DFT results

PbCl2-type BaI2, (010) face, 8.2 Å film / HSE06@PBE / VBM depth below vacuum: 7.32 eV
corundum-type In2O3 [R-3c, #167], (0001) face, 9.7 Å film / revPBE+D3(BJ) / VBM depth below vacuum: 6.33 eV; vs measured: In2O3 (Ia-3): ionisation energy 8.15 eV
HgZnO2 [P3m1], (11-20) surface, 6.8 Å film / PBE0+D3(BJ) / VBM depth below vacuum: 7.44 eV
ordered W0.5Mo0.5SSe [Cm, #8], atomically thin sheet, 1 layer / HSE06@PBE / VBM depth below vacuum: 5.65 eV
P, substitutional antimony in a sheet, under +0.8% of biaxial strain in its plane, 6.25% Sb / DFT (PBE) (remark: doubtful) / VBM depth below vacuum: 4.86 eV
CdCl2 [R-3m], sheet, 4 layers / HSE06@PBE / VBM depth below vacuum: 8.91 eV
GaAlN2 [R3m], (11-20) surface, 9.4 Å film / DFT (PBE) / VBM depth below vacuum: 5.70 eV
WSeTe [P63mc], sheet, 3 layers / rVV10 (remark: doubtful) / VBM depth below vacuum: 3.61 eV
InN (indium nitride) [F-43m, #216], (110) face, 8.8 Å film / optB88-vdW / VBM depth below vacuum: 5.33 eV
MoS2 (molybdenum sulfide), atomically thin sheet / DFT (PBE) / VBM depth below vacuum: 5.94 eV
rutile-type RhO2, (001) face, 6.2 Å film / DFT (PBE) / VBM depth below vacuum: 5.49 eV
ordered Ge0.5Si0.5O2 [P2_1/c, #14], (001) face, 7.0 Å film / DFT (PBEsol) / VBM depth below vacuum: 7.18 eV
cristobalite SiO2 [P4_12_12, #92], (001) face, 5.2 Å film / HSE06 hybrid DFT / VBM depth below vacuum: 8.99 eV; vs measured: SiO2 (amorphous): ionisation energy 9.4 eV
Sn2S3Se [C2/m], sheet, 1 layer / rev-vdW-DF2 / VBM depth below vacuum: 6.35 eV
HfZrS4, sheet / BLYP / VBM depth below vacuum: 6.21 eV
ordered Mg0.2Zn0.8O [C2/m, #12], (100) face, 17.4 Å film / r2SCAN+D4 / VBM depth below vacuum: 4.85 eV
ZrGeTe4 [Cmc2_1, #36], (110) face, 3.8 Å film / DFT (PBE) / VBM depth below vacuum: 5.03 eV
Bi2InSbTe6, sulfur substituting for tellurium (site 2 of 6) in a sheet, 1 in 12 / DFT (PBEsol) (remark: doubtful) / VBM depth below vacuum: 5.13 eV
MgZnPI [P3m1], (11-20) surface, 8.5 Å film / HSE06 hybrid DFT / VBM depth below vacuum: 6.06 eV
ordered Zn0.5Cd0.5Te [I-42d, #122], (110) face, 4.5 Å film / DFT (PBEsol) / VBM depth below vacuum: 5.40 eV
CdSiNSb [P3m1, #156], (11-20) face, 5.9 Å film / r2SCAN meta-GGA / VBM depth below vacuum: 5.05 eV
PNbS4 [I-4, #82], (100) face, 8.4 Å film / DFT (PBE) (remark: doubtful: the cells may differ in a second way, such as a distortion that only some of them made, so their differences needn't come from the stated change) / VBM depth below vacuum: 5.87 eV
In5AlTe6, sheet / HSE06@PBE (remark: doubtful) / VBM depth below vacuum: 5.68 eV
BN [P-6m2], sheet, 3 layers / r2SCAN+rVV10 / VBM depth below vacuum: 6.02 eV